DFT results

When a Ga atom (with a share of the trapped electrons; neighbours O at 1.89, 1.91, 2.05 and 2.10 Å; nearest metal In at 3.05 Å; 1.62 Å from the defect) at an O vacancy (charge 0; the missing O was bonded to 3 In and 1 Ga; nearest metals Ga at 1.6 Å, In at 2.0 Å, In at 2.3 Å, In at 2.7 Å and Ga at 3.4 Å) in amorphous In-Ga oxide (In:Ga = 3:1) is calculated with r²SCAN (remark: a learned potential made the glass; it may ionize in a larger cell), the gain of s electrons in the atom's sphere (relative to the same atom without the defect) is 0.07.
When Ga on Al's site next to La on Al's site in α-Al2O3 (space group R-3c) (charge +2, spin 1, about C1 symmetry, nucleus: O with 3 Al at 1.87 to 1.99 Å, with the most spin) is calculated with PBEsol on HSE06 geometries, the isotropic ¹⁷O hyperfine coupling a is -13.5 MHz, the axial ¹⁷O hyperfine coupling b (A∥ = a + 2b) is -36.4 MHz, the quadrupole coupling eQVzz/h of ¹⁷O is -6.47 MHz and the net spin on the atom (in its Voronoi cell) is 0.456 electrons.